First-principles data

Q: What does rev-vdW-DF2 give for the reaction CH3CO* → CH3C* + O* on Ru(10-11) (remark: this method missed its lab check)?
A: The activation energy from the adsorbed reactant is 0.52 eV.